Relaxed structures from a DFT study of an N vacancy near the interface of pseudomorphic Al0.5Ga0.5N on GaN(0001)

They can include metastable forms and reference structures, such as a clean host or a free molecule. Learned potentials proposed many of the starting structures, and made any amorphous part.

A periodic cell (Al80Ga240N319, charge +1), relaxed in HSE06:
639
Lattice="12.7344 11.0283 0 -12.7344 11.0283 0 0 0 25.6158" pbc="T T T"
N 0.002 1.84 0.724
N -4.778 4.594 0.681
N -1.59 4.596 0.724
N 1.589 4.593 0.679
N 4.774 4.595 0.722
N 6.362 7.349 0.677
N -6.37 7.352 0.681
N -3.182 7.353 0.725
N -0.002 7.35 0.68
N 3.184 7.352 0.722
N -11.142 10.112 0.724
N -7.963 10.11 0.68
N -4.775 10.111 0.725
N -1.595 10.108 0.681
N 1.592 10.11 0.725
N 4.772 10.107 0.68
N 7.959 10.11 0.724
N 11.139 10.108 0.68
N -9.554 12.866 0.679
N -6.368 12.868 0.722
N -3.188 12.865 0.68
N 0 12.867 0.725
N 3.18 12.865 0.68
N 6.368 12.867 0.725
N 9.548 12.865 0.681
N -4.781 15.621 0.677
N -1.592 15.625 0.724
N 1.588 15.623 0.68
N 4.776 15.625 0.725
N -3.184 18.381 0.724
N -0.004 18.38 0.68
N 3.184 18.383 0.725
Ga -3.19 3.673 1.336
Ga 3.177 3.673 1.339
Ga -4.782 6.43 1.336
Ga -1.588 6.436 1.35
Ga 1.586 6.431 1.337
Ga 4.779 6.436 1.349
Ga -9.547 9.193 1.35
Ga -6.373 9.187 1.336
Ga -3.18 9.193 1.349
Ga -0.006 9.188 1.336
Ga 3.187 9.193 1.349
Ga 6.36 9.187 1.335
Ga 9.554 9.193 1.349
Ga -7.965 11.945 1.337
Ga -1.598 11.945 1.335
Ga 4.769 11.945 1.335
Ga 7.962 11.95 1.349
Ga 11.136 11.944 1.336
Ga -4.772 11.95 1.349
Ga 1.596 11.951 1.348
Ga -6.364 14.707 1.349
Ga -3.191 14.702 1.334
Ga 0.003 14.708 1.348
Ga 3.177 14.702 1.335
Ga 6.371 14.707 1.349
Ga -4.783 17.458 1.334
Ga -1.589 17.464 1.348
Ga 1.585 17.459 1.335
Ga 4.779 17.464 1.349
Ga -0.007 20.216 1.336
Ga 0.004 3.679 1.351
Ga -11.139 11.95 1.351
N -3.186 3.675 3.296
N 0.001 3.677 3.304
N 3.18 3.675 3.296
N -4.778 6.432 3.296
N -1.591 6.434 3.304
N 1.589 6.431 3.295
N 4.776 6.434 3.303
N -9.55 9.192 3.304
N -6.371 9.19 3.295
N -3.183 9.192 3.304
N -0.003 9.189 3.295
N 3.184 9.19 3.303
N 6.364 9.188 3.294
N 9.552 9.191 3.303
N -11.142 11.949 3.304
N -7.962 11.947 3.295
N -4.776 11.949 3.303
N -1.595 11.946 3.295
N 1.592 11.948 3.303
N 4.773 11.946 3.295
N 7.96 11.948 3.303
N 11.14 11.947 3.295
N -6.368 14.706 3.303
N -3.188 14.704 3.294
N 0 14.706 3.303
N 3.181 14.703 3.295
N 6.368 14.706 3.303
N -4.779 17.46 3.294
N -1.591 17.463 3.303
N 1.589 17.461 3.295
N 4.776 17.463 3.303
N -0.003 20.218 3.295
Ga -0.002 1.838 3.934
Ga -4.776 4.596 3.935
Ga -1.594 4.595 3.933
Ga 1.591 4.596 3.938
Ga 4.773 4.595 3.934
Ga -6.368 7.353 3.935
Ga -3.186 7.352 3.932
Ga 0 7.353 3.936
Ga 3.181 7.352 3.933
Ga 6.367 7.353 3.935
Ga -11.145 10.109 3.933
Ga -7.959 10.11 3.936
Ga -4.778 10.109 3.932
Ga -1.592 10.11 3.935
Ga 1.59 10.109 3.932
Ga 4.775 10.11 3.935
Ga 7.957 10.109 3.931
Ga 11.142 10.11 3.936
Ga -9.551 12.867 3.938
Ga -6.369 12.866 3.933
Ga -3.184 12.867 3.935
Ga -0.002 12.866 3.931
Ga 3.183 12.867 3.934
Ga 6.365 12.866 3.931
Ga 9.551 12.867 3.936
Ga -4.776 15.624 3.935
Ga -1.594 15.623 3.931
Ga 1.592 15.624 3.934
Ga 4.773 15.623 3.931
Ga -3.186 18.38 3.931
Ga 0 18.381 3.935
Ga 3.181 18.38 3.932
N -0.001 1.838 5.893
N -4.776 4.595 5.893
N -1.592 4.595 5.893
N 1.591 4.595 5.895
N 4.774 4.595 5.893
N -6.368 7.353 5.893
N -3.184 7.352 5.892
N 0 7.352 5.894
N 3.182 7.352 5.892
N 6.366 7.352 5.893
N -11.144 10.11 5.893
N -7.96 10.11 5.894
N -4.777 10.11 5.892
N -1.592 10.109 5.893
N 1.591 10.109 5.891
N 4.774 10.109 5.893
N 7.957 10.109 5.891
N 11.142 10.11 5.894
N -9.552 12.867 5.895
N -6.369 12.867 5.892
N -3.185 12.867 5.893
N -0.002 12.866 5.89
N 3.183 12.867 5.892
N 6.366 12.866 5.891
N 9.551 12.867 5.894
N -4.777 15.624 5.893
N -1.594 15.624 5.89
N 1.591 15.624 5.892
N 4.774 15.624 5.891
N -3.186 18.38 5.891
N -0.001 18.381 5.893
N 3.182 18.381 5.891
Ga -3.184 3.676 6.526
Ga -0.001 3.676 6.528
Ga 3.183 3.676 6.528
Ga -4.776 6.434 6.525
Ga -1.593 6.433 6.526
Ga 1.591 6.434 6.527
Ga 4.774 6.433 6.527
Ga -9.552 9.19 6.526
Ga -6.368 9.191 6.526
Ga -3.185 9.19 6.525
Ga -0.001 9.191 6.526
Ga 3.182 9.19 6.525
Ga 6.366 9.191 6.525
Ga 9.549 9.19 6.525
Ga -11.144 11.947 6.528
Ga -7.96 11.948 6.527
Ga -4.777 11.947 6.526
Ga -1.592 11.948 6.525
Ga 1.59 11.947 6.524
Ga 4.775 11.948 6.524
Ga 7.958 11.947 6.525
Ga 11.142 11.948 6.527
Ga -6.369 14.704 6.527
Ga -3.184 14.705 6.525
Ga -0.001 14.704 6.524
Ga 3.183 14.705 6.524
Ga 6.366 14.704 6.524
Ga -4.776 17.462 6.525
Ga -1.593 17.462 6.524
Ga 1.591 17.462 6.525
Ga 4.774 17.461 6.525
Ga -0.001 20.219 6.526
N -3.183 3.677 8.485
N 0 3.676 8.49
N 3.183 3.676 8.488
N -4.776 6.434 8.484
N -1.592 6.433 8.488
N 1.591 6.433 8.487
N 4.774 6.433 8.489
N -9.552 9.191 8.488
N -6.369 9.191 8.485
N -3.185 9.19 8.486
N -0.001 9.19 8.484
N 3.182 9.19 8.487
N 6.367 9.19 8.484
N 9.55 9.191 8.486
N -11.143 11.948 8.49
N -7.96 11.948 8.487
N -4.777 11.948 8.487
N -1.593 11.948 8.483
N 1.591 11.947 8.485
N 4.775 11.948 8.483
N 7.958 11.948 8.486
N 11.143 11.948 8.486
N -6.369 14.704 8.489
N -3.185 14.705 8.483
N -0.001 14.705 8.485
N 3.183 14.705 8.482
N 6.366 14.705 8.485
N -4.776 17.462 8.484
N -1.593 17.462 8.485
N 1.591 17.462 8.483
N 4.774 17.462 8.485
N 0 20.22 8.485
Ga -0.001 1.838 9.122
Ga -4.775 4.596 9.115
Ga -1.593 4.595 9.12
Ga 1.592 4.596 9.119
Ga 4.774 4.595 9.12
Ga -6.367 7.353 9.115
Ga -3.186 7.352 9.118
Ga 0 7.353 9.117
Ga 3.181 7.352 9.12
Ga 6.368 7.353 9.116
Ga -11.145 10.109 9.12
Ga -7.959 10.11 9.117
Ga -4.777 10.109 9.117
Ga -1.592 10.11 9.115
Ga 1.59 10.109 9.117
Ga 4.776 10.111 9.115
Ga 7.957 10.109 9.117
Ga 11.143 10.11 9.116
Ga -9.551 12.867 9.119
Ga -6.369 12.866 9.12
Ga -3.183 12.867 9.114
Ga -0.002 12.866 9.117
Ga 3.184 12.867 9.114
Ga 6.365 12.866 9.117
Ga 9.551 12.867 9.116
Ga -4.775 15.624 9.116
Ga -1.594 15.623 9.117
Ga 1.592 15.624 9.114
Ga 4.773 15.623 9.117
Ga -3.185 18.38 9.117
Ga 0 18.381 9.115
Ga 3.181 18.38 9.118
N -0.001 1.838 11.087
N -4.773 4.596 11.074
N -1.593 4.593 11.084
N 1.594 4.596 11.081
N 4.772 4.594 11.085
N -6.366 7.354 11.074
N -3.187 7.351 11.08
N 0.003 7.353 11.078
N 3.18 7.35 11.084
N 6.368 7.353 11.076
N -11.146 10.11 11.084
N -7.958 10.112 11.078
N -4.779 10.108 11.079
N -1.59 10.111 11.073
N 1.588 10.108 11.079
N 4.777 10.111 11.073
N 7.956 10.108 11.079
N 11.144 10.111 11.075
N -9.549 12.869 11.081
N -6.372 12.865 11.084
N -3.182 12.868 11.073
N -0.003 12.865 11.078
N 3.185 12.868 11.072
N 6.364 12.865 11.078
N 9.553 12.868 11.075
N -4.775 15.625 11.076
N -1.595 15.623 11.079
N 1.593 15.625 11.072
N 4.772 15.622 11.078
N -3.187 18.38 11.079
N 0.001 18.383 11.074
N 3.18 18.38 11.079
Ga -3.187 3.675 11.715
Ga 0.002 3.679 11.71
Ga 3.181 3.675 11.717
Ga -4.779 6.432 11.714
Ga -1.591 6.435 11.704
Ga 1.589 6.432 11.719
Ga 4.777 6.436 11.705
Ga -9.55 9.19 11.704
Ga -6.37 9.188 11.714
Ga -3.182 9.191 11.703
Ga -0.003 9.19 11.714
Ga 3.184 9.194 11.703
Ga 6.364 9.19 11.714
Ga 9.551 9.192 11.703
Ga -11.14 11.949 11.71
Ga -7.963 11.946 11.719
Ga -4.773 11.948 11.703
Ga -1.594 11.947 11.713
Ga 1.593 11.95 11.702
Ga 4.772 11.947 11.713
Ga 7.959 11.949 11.703
Ga 11.139 11.946 11.715
Ga -6.365 14.706 11.705
Ga -3.186 14.703 11.714
Ga 0.001 14.706 11.702
Ga 3.18 14.704 11.713
Ga 6.368 14.706 11.703
Ga -4.778 17.461 11.714
Ga -1.591 17.463 11.703
Ga 1.589 17.46 11.714
Ga 4.776 17.462 11.703
Ga -0.003 20.217 11.715
N -3.213 3.659 13.686
N 0.036 3.697 13.674
N 3.155 3.66 13.695
N -4.806 6.416 13.683
N 1.562 6.413 13.695
N -1.562 6.451 13.662
N 4.806 6.45 13.666
N -9.521 9.208 13.662
N -6.398 9.173 13.684
N -3.153 9.208 13.659
N -0.03 9.174 13.684
N 3.214 9.21 13.66
N 6.336 9.174 13.684
N 9.581 9.209 13.66
N -7.992 11.933 13.695
N -1.622 11.931 13.682
N 4.745 11.931 13.682
N 11.113 11.931 13.686
N -11.107 11.969 13.674
N -4.744 11.965 13.66
N 1.622 11.966 13.659
N 7.989 11.966 13.66
N -6.338 14.723 13.666
N -3.214 14.688 13.683
N 0.03 14.723 13.659
N 3.153 14.688 13.682
N 6.398 14.723 13.659
N -4.806 17.445 13.684
N 1.561 17.444 13.683
N -1.562 17.48 13.659
N 4.805 17.479 13.659
N -0.03 20.202 13.686
Ga 0 1.839 14.276
Al -4.778 4.595 14.262
Ga -1.592 4.599 14.276
Al 1.597 4.594 14.272
Ga 4.778 4.597 14.274
Al -6.369 7.35 14.261
Ga -3.183 7.354 14.275
Al -0.004 7.354 14.261
Ga 3.186 7.359 14.273
Al 6.368 7.355 14.261
Ga -11.14 10.108 14.276
Al -7.96 10.105 14.261
Ga -4.772 10.11 14.274
Al -1.594 10.11 14.261
Ga 1.593 10.114 14.274
Al 4.774 10.112 14.261
Ga 7.961 10.112 14.275
Al 11.14 10.108 14.262
Al -9.55 12.873 14.272
Ga -6.361 12.867 14.272
Al -3.183 12.866 14.261
Ga 0.002 12.869 14.274
Al 3.182 12.867 14.262
Ga 6.369 12.869 14.275
Al 9.548 12.866 14.262
Al -4.774 15.625 14.261
Ga -1.589 15.625 14.274
Al 1.59 15.623 14.262
Ga 4.777 15.624 14.275
Ga -3.18 18.383 14.274
Al -0.001 18.379 14.262
Ga 3.186 18.38 14.275
N 0.029 1.855 16.241
N -4.808 4.576 16.16
N -1.56 4.612 16.239
N 1.575 4.574 16.194
N 4.805 4.613 16.25
N -6.4 7.332 16.159
N -0.034 7.336 16.161
N 6.335 7.335 16.161
N -3.155 7.369 16.235
N 3.212 7.374 16.236
N -11.113 10.129 16.239
N -7.991 10.089 16.161
N -4.746 10.125 16.235
N -1.626 10.092 16.159
N 1.619 10.129 16.235
N 4.743 10.093 16.159
N 7.987 10.127 16.235
N 11.11 10.091 16.161
N -3.216 12.848 16.159
N 3.151 12.849 16.159
N 9.518 12.848 16.161
N -9.578 12.863 16.194
N -6.335 12.881 16.236
N 0.028 12.884 16.234
N 6.396 12.884 16.235
N -4.808 15.605 16.16
N -1.564 15.641 16.235
N 1.559 15.605 16.16
N 4.804 15.64 16.235
N -3.156 18.398 16.235
N -0.033 18.362 16.16
N 3.212 18.397 16.236
Ga -3.196 3.67 16.798
Al 0.001 3.676 16.791
Ga 3.192 3.682 16.844
Ga -4.785 6.427 16.801
Al -1.59 6.438 16.796
Ga 1.582 6.446 16.79
Al 4.781 6.447 16.789
Al -9.546 9.189 16.796
Ga -6.372 9.18 16.799
Al -3.178 9.193 16.797
Ga -0.011 9.193 16.799
Al 3.188 9.202 16.796
Ga 6.358 9.19 16.8
Al 9.554 9.193 16.797
Al -11.143 11.949 16.791
Ga -7.954 11.933 16.79
Al -4.764 11.948 16.795
Ga -1.599 11.944 16.801
Ga 4.766 11.946 16.802
Ga 11.129 11.94 16.8
Al 1.597 11.954 16.797
Al 7.962 11.951 16.797
Al -6.353 14.704 16.789
Ga -3.19 14.699 16.8
Al 0.005 14.708 16.797
Ga 3.174 14.7 16.802
Al 6.371 14.707 16.797
Ga -4.783 17.458 16.799
Al -1.587 17.464 16.797
Ga 1.582 17.455 16.802
Al 4.78 17.463 16.797
Ga -0.012 20.211 16.798
N 0.033 3.692 18.691
N -1.558 6.454 18.694
N 4.799 6.452 18.688
N -9.517 9.209 18.694
N -3.149 9.21 18.692
N 3.216 9.214 18.692
N 9.582 9.21 18.693
N -11.112 11.968 18.691
N -4.74 11.965 18.692
N 1.625 11.97 18.693
N 7.992 11.966 18.693
N -6.34 14.717 18.688
N 0.032 14.725 18.693
N 6.4 14.723 18.693
N -1.561 17.481 18.692
N 4.809 17.48 18.693
N -3.218 3.655 18.761
N -4.806 6.412 18.762
N 1.553 6.439 18.756
N -6.393 9.165 18.76
N -0.035 9.182 18.76
N 6.332 9.171 18.761
N -7.974 11.912 18.756
N -1.625 11.932 18.761
N 4.743 11.931 18.762
N 11.112 11.93 18.763
N -3.22 14.686 18.761
N 3.15 14.687 18.762
N -4.811 17.442 18.76
N 1.558 17.443 18.762
N -0.036 20.199 18.76
Ga -0.003 1.837 19.34
Al -4.787 4.59 19.332
Ga -1.611 4.607 19.334
Ga 4.8 4.61 19.306
Al -6.372 7.342 19.332
Ga -3.182 7.36 19.333
Al -0.025 7.374 19.332
Ga 3.192 7.375 19.334
Al 6.366 7.354 19.33
Ga -11.142 10.087 19.334
Al -7.954 10.077 19.332
Ga -4.764 10.111 19.333
Al -1.601 10.113 19.332
Ga 1.598 10.122 19.333
Al 4.769 10.111 19.331
Ga 7.965 10.114 19.332
Al 11.132 10.104 19.332
Ga -6.345 12.865 19.334
Al -3.187 12.864 19.331
Ga 0.008 12.874 19.332
Al 3.177 12.865 19.332
Ga 6.374 12.871 19.333
Al 9.54 12.86 19.332
Al -4.776 15.624 19.33
Ga -1.584 15.628 19.332
Al 1.585 15.619 19.332
Ga 4.782 15.626 19.333
Ga -3.176 18.386 19.332
Al -0.009 18.372 19.331
Ga 3.191 18.377 19.333
Al 1.467 4.677 19.352
Al -9.543 12.718 19.352
N -4.811 4.574 21.224
N 1.56 4.572 21.204
N -6.403 7.331 21.224
N -0.036 7.332 21.222
N 6.327 7.329 21.219
N -7.995 10.089 21.222
N -1.629 10.09 21.224
N 4.739 10.089 21.223
N 11.106 10.088 21.223
N -3.221 12.846 21.223
N 3.147 12.847 21.224
N 9.515 12.845 21.224
N -9.587 12.851 21.204
N -4.817 15.602 21.219
N 1.555 15.604 21.224
N -0.037 18.361 21.223
N 0.029 1.855 21.292
N -1.561 4.612 21.29
N 4.789 4.604 21.259
N -3.154 7.369 21.293
N 3.21 7.372 21.289
N -11.113 10.128 21.29
N -4.746 10.126 21.293
N 1.62 10.128 21.293
N 7.987 10.125 21.293
N -6.338 12.881 21.289
N 0.029 12.885 21.293
N 6.396 12.884 21.293
N -1.565 15.641 21.292
N 4.805 15.641 21.293
N -3.157 18.397 21.292
N 3.213 18.398 21.293
Ga -3.199 3.668 21.866
Al -0.006 3.672 21.868
Ga 3.173 3.671 21.862
Ga -4.787 6.426 21.865
Al -1.59 6.438 21.866
Ga 1.581 6.444 21.869
Al 4.776 6.441 21.857
Al -9.546 9.189 21.866
Ga -6.374 9.18 21.866
Al -3.179 9.193 21.866
Ga -0.012 9.191 21.866
Al 3.188 9.2 21.866
Ga 6.354 9.185 21.863
Al 9.553 9.192 21.865
Al -11.149 11.945 21.868
Ga -7.956 11.933 21.869
Al -4.766 11.948 21.866
Ga -1.602 11.943 21.864
Ga 4.764 11.943 21.864
Al 7.961 11.949 21.865
Ga 11.124 11.937 21.866
Al 1.596 11.953 21.865
Al -6.361 14.703 21.857
Ga -3.195 14.698 21.863
Al 0.004 14.708 21.865
Ga 3.172 14.699 21.864
Al 6.37 14.707 21.865
Ga -4.787 17.456 21.863
Al -1.589 17.464 21.865
Ga 1.58 17.454 21.864
Al 4.779 17.463 21.866
Ga -0.015 20.209 21.866
N 4.807 6.448 23.748
N -6.339 14.726 23.748
N -3.217 3.657 23.821
N 0.036 3.697 23.754
N 3.146 3.655 23.808
N -4.81 6.414 23.821
N 1.557 6.411 23.817
N -1.557 6.453 23.758
N -9.517 9.211 23.758
N -6.403 9.171 23.821
N -3.15 9.211 23.759
N -0.035 9.17 23.821
N 3.217 9.209 23.758
N 6.331 9.169 23.819
N 9.585 9.21 23.758
N -7.997 11.929 23.816
N -1.628 11.928 23.821
N 4.74 11.927 23.821
N 11.109 11.928 23.821
N -11.106 11.969 23.754
N -4.743 11.968 23.758
N 1.626 11.967 23.759
N 7.993 11.967 23.759
N -3.221 14.685 23.819
N 0.033 14.725 23.759
N 3.148 14.685 23.821
N 6.402 14.725 23.759
N -4.812 17.441 23.818
N 1.556 17.442 23.821
N -1.559 17.482 23.758
N 4.809 17.482 23.759
N -0.034 20.2 23.82
Ga 0.003 1.841 24.392
Al -4.781 4.593 24.399
Ga -1.589 4.599 24.392
Al 1.586 4.593 24.401
Ga 4.779 4.598 24.392
Al -6.373 7.349 24.399
Al 6.362 7.349 24.396
Ga -3.181 7.356 24.391
Al -0.007 7.351 24.4
Ga 3.189 7.356 24.39
Ga -11.138 10.11 24.392
Al -7.964 10.105 24.4
Ga -4.771 10.112 24.391
Al -1.597 10.108 24.399
Ga 1.596 10.114 24.391
Al 4.771 10.108 24.398
Ga 7.963 10.112 24.39
Al 11.137 10.106 24.4
Al -9.557 12.863 24.401
Ga -6.362 12.871 24.39
Al -3.188 12.865 24.398
Ga 0.004 12.87 24.39
Al 3.179 12.865 24.398
Ga 6.371 12.869 24.39
Al 9.545 12.864 24.4
Al -4.782 15.622 24.396
Ga -1.588 15.627 24.39
Al 1.587 15.621 24.398
Ga 4.779 15.626 24.39
Ga -3.179 18.383 24.39
Al -0.005 18.378 24.399
Ga 3.188 18.382 24.391
